Formula	Space group	Functional	Remark	Result
Fm-3m PbS(100) on Pnma LaAsTe(101)	-	r2SCAN+rVV10	-	work of interfacial separation 0.600 J/m²; smallest cross-interface atomic separation 3.09 angstrom; dipole-induced potential shift at the interface -0.220 eV
Pt3Ge2(101)/BeSe(100) interface	-	r2SCAN+rVV10	this method failed a lab check: work of separation	work of interfacial separation 1.26 J/m²
Li3NbO4(110)/Sr2NBr(10-14) interface	-	r2SCAN+rVV10	-	work of interfacial separation 0.761 J/m²; smallest cross-interface atomic separation 2.06 angstrom; dipole-induced potential shift at the interface 0.431 eV
La2Si2O7(001)/TlI(111) interface	-	r2SCAN+rVV10 with HSE06 band edges	-	valence band discontinuity ΔE_v (positive if higher in La2Si2O7) -1.85 eV; conduction band discontinuity ΔE_c (positive if higher in La2Si2O7) 2.84 eV
Sn6PdSr2	#64	r2SCAN	-	computed band gap 0.00 eV
TiNiSn(110)/GeS(001) interface	-	r2SCAN+rVV10 with HSE06 band edges	-	valence band discontinuity ΔE_v (positive if higher in TiNiSn) 0.0691 eV; conduction band discontinuity ΔE_c (positive if higher in TiNiSn) -1.02 eV
Ca4As2O(001)/Si(110) interface, coincidence cell 2	-	r2SCAN+rVV10 with HSE06 band edges	-	valence band discontinuity ΔE_v (positive if higher in Ca4As2O) -0.941 eV; conduction band discontinuity ΔE_c (positive if higher in Ca4As2O) -0.198 eV
Bi(0001)/1L HfSe2 junction	-	r2SCAN+rVV10 with HSE06 band edges	this method failed a lab check: a barrier's change between two contacts, against spectra	Schottky barrier to the conduction band 0.191 eV; Schottky barrier to the valence band 0.946 eV
Pmmn Ag3Sn(001) on Fm-3m LaSe(100)	-	r2SCAN+rVV10	-	work of interfacial separation 1.38 J/m²; smallest cross-interface atomic separation 3.19 angstrom; contact potential difference V_CPD 2.16 eV
monolayer Mo0.5W0.5S2 stacked on monolayer MoSTe	-	r2SCAN+rVV10 with HSE06 band edges	-	conduction band discontinuity ΔE_c (positive if higher in Mo0.5W0.5S2) -0.691 eV
Ba2ZrO4(001) covered by cubic TaN(100), coincidence cell 2	-	r2SCAN+rVV10 with HSE06 band edges	this method failed a lab check: a barrier's change between two metals on one substrate	Schottky barrier to the conduction band 0.287 eV; Schottky barrier to the valence band 4.32 eV
Fm-3m Cu(100) on Pna21 ZnSiN2(010)	-	r2SCAN+rVV10	this method failed a lab check: work of separation	work of interfacial separation 2.06 J/m²
CdAs2(100)/PtS2(0001) interface	-	r2SCAN+rVV10 with HSE06 band edges	-	valence band discontinuity ΔE_v (positive if higher in CdAs2) 0.769 eV; conduction band discontinuity ΔE_c (positive if higher in CdAs2) 0.478 eV
InGaP2(100) [zincblende (110)] covered by AuZn(110), coincidence cell 2	-	r2SCAN+rVV10 with HSE06 band edges	this method failed a lab check: a barrier's change between two metals on one substrate	Schottky barrier to the conduction band 0.977 eV; Schottky barrier to the valence band 0.803 eV
P4/mmm FePt(001) on P-4m2 CdZnTe2(001) [zincblende (100)]	-	r2SCAN+rVV10	-	smallest cross-interface atomic separation 2.49 angstrom; dipole-induced potential shift at the interface -0.586 eV
NiTi in contact with HfO2	-	r2SCAN	a learned potential made the glass; this method failed a lab check: effective work function on HfO₂	WF_eff 3.62 eV